| Compound | Symmetry | Case | Functional | Remark | Result |
|---|---|---|---|---|---|
| decomposition of chemisorbed or physisorbed CH3CCHC(CH3)O to surface-bound CH3CCHCCH3 and O on Co/Si-terminated CoSi(100) | - | - | RPBE//rev-vdW-DF2 | - | ETS − EIS, with the adsorbed reactant as initial state 0.47 eV |
| amorphous InGaO_x (In/Ga = 1/2) | - | O atom (bonded to 3 Ga; 3.26 Å from the defect) at interstitial H (charge -1; as H on metal; nearest metals In at 1.9 Å, In at 1.9 Å, Ga at 2.7 Å, Ga at 2.8 Å and Ga at 3.3 Å) | HSE06 on r2SCAN geometries | such values missed their lab check; a learned potential made the glass; usually not the lowest form at this charge | electric quadrupole coupling constant C_Q of the O-17 nucleus 6.93 MHz |
| N-decorated O vacancy near the interface of amorphous HfO2 on amorphous InGa3Zn2O8 | - | 2.0 Å deep in a-HfO2, measured from interface 1 | HSE | one site in one model; a metastable level; this method missed its lab check | (0/-1) charge transition level above the a-InGa3Zn2O8 VBM 2.12 eV |
| single Al adatom on free-standing pristine graphene under 6% biaxial tensile strain | - | where the atom settles on the sheet | r2SCAN+rVV10 | the spin state depends on the k-mesh | site-projected moment of Al (Hirshfeld scheme) 0.00 μB; total magnetic moment 0 μB |
| monoclinic HfO2 | P21/c | nearest-neighbor Ti_Hf–O_i pair, minimum-energy configuration at every charge state | HSE | the supercell may bias an open shell's anisotropy; not checked against measurements | gradient of formation energy against tensile biaxial strain, (001) plane, charge +1, p-type limit (EF at VBM) 73 meV/%; dE_f/dε (uniaxial stress ∥ [100], tensile ε > 0, q = +1, EF = E_VBM) 10 meV/% |
| InGaZnO4 (space group R3m) doped with 3.1×10²¹ cm⁻³ Hf on 25% of the Ga sites | - | crystalline, separate Ga and Zn layers, periodic dopants (q = 0), undoped r2SCAN cell, w/o SOC | TASK on r2SCAN geometries | not checked against measurements | penetration of the Fermi level into the conduction band of the impurity-free host with as many electrons in a uniform positive background 1.933 eV |
| amorphous carbon-doped silicon oxide (SiCOH) with a methyl/Si molar ratio of unity (represented by Si22C22O33H66) | - | one Ar atom, at rest in the lowest-energy site of one cell, centered 2.87 Å from the nearest atom of the pristine glass, shortest contact Ar–H 2.94 Å | r2SCAN+rVV10 | the glass is a bond-switching model | Bader atomic charge Q(Ar) -0.01 e; maximum atomic displacement of the glass 0.11 Å; host strain energy 0.00 eV |
| rutile TiO2 with 2 La_Ti and 1 V_O per 8-f.u. cell | - | most stable ordering in the search, (110) layer under -2% equibiaxial strain, P1 phase, a ≤ b along the ideal rutile axes, evaluated for one domain at constant strain and 0 K | r2SCAN+rVV10 with PBEsol's Born charges and ε∞ | this method missed its lab check; the rutile cell is probably only metastable; the rutile cell is partly reconstructed; for one orientation of the dopants; r2SCAN+rVV10 missed a lab check of how strain shifts anatase's soft mode; undoped rutile TiO2 comes out much too soft | out-of-plane polarization change ΔP⊥ under a field of 1 MV/cm applied in the softer sense 1.12 μC/cm2; stored energy density at an out-of-plane field of 1 MV/cm in the softer direction 0.56 J/cm³ |
| NiSi2 | Fm-3m | shear displacement of 1/2[1-10] across the (110) slip plane, glide plane in the 1.90 Å interlayer gap | RPBE on r2SCAN geometries | not checked against measurements | γ_usf with in-plane atomic positions held fixed and relaxation along the plane normal 1330 mJ/m² |
| Ru2Si | Pnma | Ru–vacancy pair on the Si sublattice | r²SCAN | this method missed its lab check on diffusion in compounds; its lowest form is Ru vacancy plus 2 × Ru on Si's site; a lower path may exist | migration barrier along the a axis 3.78 eV; activation energy for diffusion along a (formation + migration), stoichiometric crystal at 300 °C 6.92 eV; a-direction migration barrier Em (reference: lowest metastable intermediate on the path) 3.49 eV; saddle-point energy relative to the unreconstructed defect, along a 3.17 eV; migration barrier along b 3.69 eV; activation energy Q for diffusion ∥ b, defect formation energy plus migration barrier, stoichiometric compound at 300 °C 6.84 eV |
| wurtzite ZnO with Cd on 25% of the cation sites | - | (0001) film at +1% biaxial strain, one quasi-random Zn36Cd12O48 cell | GGA-PBEsol | not checked against measurements | a 3.354 Å; c-axis lattice parameter 5.263 Å |
| amorphous InGaO_x (In/Ga = 1/1) | - | O atom (bonded to 1 In and 3 Ga at 1.87 to 2.30 Å), quenched structure 2, no defects | LAK on r2SCAN geometries | such values missed their lab check; a learned potential made the glass | electric quadrupole coupling constant C_Q of the O-17 nucleus 3.34 MHz |
| alpha-quartz SiO2 | P3221 | C on O's site next to Ga on Si's site, charge 0, spin 1/2, about C1 symmetry, nucleus: C with 1 O at 1.38 Å, 1 Si at 1.83 Å and 1 Ga at 1.89 Å, part of the defect and with the most spin | r2SCAN on HSE06 geometries | in a test radical the isotropic part was over 25% off the all-electron value | isotropic HFCC for ¹³C 157 MHz; axial component b of the carbon-13 hyperfine tensor (A∥ = a + 2b) 74.2 MHz |
| process e⁻ + TaF5(NH3) → TaF4(NH3)⁻ + F (DEA, gas phase, product anion as loosely associated fragments) | - | - | r2SCAN-D4//ωB97X-D3(BJ) | not checked against measurements | thermodynamic threshold (T = 0 K) 5.50 eV |
| bare Ta(110) surface | - | surface Ta atom (bonded to H and 10 Ta, and to Cl of the adsorbate; 0.1 Å above the adsorbate-free surface's top heavy atom) beside reacted HCl (split into Cl (on Ta) and H (on Ta)), adsorbed at an areal density of 0.81/nm² | r2SCAN+rVV10 | other products may be lower | d(Ta–H) 2.03 Å; d_min(Ta–Ta) 2.81 Å; largest bonded Ta–Ta distance 3.30 Å; interatomic distance of the Ta-Cl bond (substrate to adsorbate) 2.70 Å |
| bare α-Al2O3(0001) | - | surface Al atom (bonded to 3 O, and to C of the adsorbate; 0.3 Å above the adsorbate-free surface's top heavy atom) beside intact adsorbed benzene, coverage 0.73 per nm² | PBEsol ΔSCF on r2SCAN+rVV10 geometries | its calibration, in a metal, may not carry over | aluminum 2p3/2 ionisation energy referred to the adsorbate-free surface's vacuum level after calibration against a single measured line 78.45 eV |
| reaction Ti(N(CH3)2)Cl* → Ti(N(CH3)2)* + Cl* on Si-terminated C54-TiSi2(111) | - | - | harmonic transition-state theory on RPBE//rev-vdW-DF2 | - | log10 of the forward rate coefficient in s⁻¹ at 200 °C 7.5; log10 of the forward rate coefficient in s⁻¹ at 300 °C 8.5; log10 of the forward rate coefficient in s⁻¹ at 400 °C 9.3; log10 of the reverse reaction rate per site in s⁻¹ at unit coverages and 300 °C 11.4 |
| a (001) superlattice of rutile TiO2 and GeO2 | - | 1 and 3 cation planes in turn, stress-free, space group Cmmm, the ideal rutile cell's axes a ≤ b | PBEsol on r2SCAN+rVV10 geometries | not checked against measurements | average Born effective charge of O along the a axis -2.31 e; mean Born charge of oxygen in the b direction -2.31 e; mean Z*cc(O) -2.58 e |
| Sc/Nb co-doped tetragonal ZrO2 (P42/nmc) with 12.5% Sc and 12.5% Nb on the cation sites | - | relaxed lattice parameters and positions (zero stress), one Zr24Sc4Nb4O64 SQS, no configurational averaging | HSE | the same calculation in r2SCAN+rVV10 missed its lab check | average low-frequency dielectric constant at constant strain 53.8; smallest principal component of the clamped static dielectric tensor 19.7; intermediate principal static dielectric constant at constant strain 54.1; largest eigenvalue of the static dielectric tensor at fixed strain 87.7 |
| substitutional P at the Rh site 0.2 Å below the Al/Rh-terminated RhAl(110) surface | - | phosphorus relaxes away from the ideal site | rev-vdW-DF2 | this method missed its lab check on pure metals | E_form(P_Rh) with respect to PH3(g) − 3/2 H2(g) and solid Rh 1.20 eV; E_segr from a like site at 4.3 Å depth to this site (negative if exothermic) -1.96 eV |
| Ru(cyclo[CH2CHCHCHCHCH])(CO)3 on Ru(10-11) | - | - | r2SCAN+rVV10//rev-vdW-DF2 | the same calculation in rev-vdW-DF2 missed its lab check; some starts fell apart, so it may be short-lived | formation energy referenced to solid Ru and gas-phase CH4, H2O and H2 8.61 eV |
| cubic BP | - | Hf_B defect, dopant-favourable growth limit, (Δμ_Hf, Δμ_B) = (-2.34, -0.43) eV with respect to the elements | r2SCAN with HSE06 band edges | not converged with the cell's size; the defect may not keep this charge in a larger cell; not checked against measurements | formation energy at the VBM for charge state +2 6.19 eV |
| clean TiN(100) | - | N atom (in C2H6N; bonded to 2 C, and to Ti of the surface) of the adsorbed product of the step HfCp(NMe2)3 → Hf(C5H5)(NMe2)2* + NMe2*, adsorbed at an areal density of 0.86/nm² | r2SCAN ΔSCF on r2SCAN+rVV10 geometries | its lab check passed, but had no case like this; the program warned about the relaxation's electronic state; the product may have lower forms; the hole is probably overscreened in this small cell | BE(N 1s) relative to the Fermi edge with single-line experimental calibration 398.00 eV; N 1s BE shift from the substrate signal 0.78 eV; relaxation contribution to the N 1s chemical shift with respect to the substrate peak 1.08 eV |
| CrB-type YSi | Cmcm | - | RPBE | not checked against measurements | areal ballistic conductance for transport normal to the (001) plane 0.689 ×10¹⁵ S/m²; areal ballistic conductance for transport normal to the (100) plane 0.192 ×10¹⁵ S/m²; areal ballistic conductance for transport normal to the (010) plane 0.283 ×10¹⁵ S/m²; areal ballistic conductance for transport normal to the (110) plane 0.210 ×10¹⁵ S/m²; areal ballistic conductance for transport normal to the (101) plane 0.532 ×10¹⁵ S/m²; areal ballistic conductance for transport normal to the (011) plane 0.653 ×10¹⁵ S/m² |
| Cl⁻ coordination to aqueous [FeCl2(H2O)4] forming [FeCl3(H2O)3]⁻ with loss of H2O | - | - | PBE0-D3(BJ)/SMD//B3LYP-D4 with 12 explicit outer waters | the same calculation in ωB97M-V/SMD missed its lab check; the method's mean absolute error on like measurements is 2.2 log units | log10 of the association constant at 25 °C -2.1 |
| transfer of one hydrogen atom from adsorbed Mo(NH3)(OH) to the Mo/N-terminated β-Mo2N(001) surface to leave adsorbed MoO(NH3) | - | - | rev-vdW-DF2 | this method missed its lab check | ETS − EIS, with the adsorbed reactant as initial state 0.91 eV |
| Zn on the Al site at the 180° domain boundary on the (10-10) plane in wurtzite AlN | - | IDB* boundary (zigzag), defect carrying charge -1, sheet density of one defect per 93 Å², wall translated with a flat profile | LDA on r2SCAN+rVV10 geometries | not checked against measurements; uncorrected for its images' field, which can attract the wall | Ea for the wall step through the defect, easier direction 2.876 eV; domain-wall step barrier through the defect, harder direction 3.094 eV; overall DW propagation barrier across the defect site (easier direction) 3.094 eV; overall energy barrier for the domain wall to pass the defect, harder direction 3.113 eV |
| PdTeI | P42/mmc | r2SCAN structure | HSE06 + Boltzmann transport with a constant mean free path | not checked against measurements; without dispersion, so weakly bound layers or chains may lie too far apart | orbital MR (B ⊥ I, Bλ = 100 T nm, three-axis average) 1.2 %; orbital MR (B ⊥ I, Bλ = 1000 T nm, three-axis average) 47 %; longitudinal orbital MR (three-axis average, field × mean free path = 100 T nm) 0.79 %; longitudinal orbital MR (three-axis average, field × mean free path = 1000 T nm) 12 % |
| a-WO3 surface (4.1 OH nm⁻²) representing the native oxide of tungsten | - | reaction O-H* + Ru(tmm)(CO)3 → O-Ru(CO)3(tmm·H)* (Ru(tmm)(CO)3 = tricarbonyl(trimethylenemethane)ruthenium) at a full inhibitor layer of acetic acid (bound by AcOH + OH* → C2H3O2* + H2O; 3.4 per nm²), less one molecule per cell,, A = 1.46 nm², P = 10 Pa | transition-state theory on HSE06-D3(BJ)//r2SCAN+rVV10 | not checked against measurements; from a constrained structure, not a true saddle; one patch of a glass that a learned potential made; the product can fall back, so it assumes a further step that takes 1 s; with estimated vibrations | log10 of the net rate per site in s⁻¹ at 150 °C, ignoring competing reactions -7.0; log10 of the net rate per site in s⁻¹ at 250 °C, ignoring competing reactions -8.3; log10 of the net rate per site in s⁻¹ at 350 °C, ignoring competing reactions -9.2 |
| gas-phase reaction WCl6 + H2 → WHCl5 + HCl | - | - | PBE0-D3(BJ) | not checked against measurements | one-step barrier height in enthalpy at 298 K with respect to the free reactants 120.1 kJ/mol; ΔS^‡ of the elementary step at 298 K and 1 bar, vs. separated reactants -105 J/(mol K) |
| reaction Ru(acac)2(CO)2(g) + SiH4(g) → RuSi(s) + 2 CH3CHO(g) + 2 C2H4(g) + 4 CO(g) + H2(g) | - | acac: acetylacetonate | optB88-vdW//rev-vdW-DF2 | this method missed its lab check, putting depositions too far uphill | reaction energy without zero-point or thermal corrections 5.20 eV; Gibbs free energy change at 200 °C for gaseous reactants and products each at 1 bar -0.50 eV; Gibbs free energy change at 300 °C for gaseous reactants and products each at 1 bar -1.59 eV; Gibbs free energy change at 400 °C for gaseous reactants and products each at 1 bar -2.66 eV |
| gaseous RuClBr⁺ | - | quartet, cation of: bromochlororuthenium | PBE0-D3(BJ)//ωB97X-D3(BJ) | - | sextet–quartet electronic energy gap, E(sextet) − E(quartet) 0.01 eV |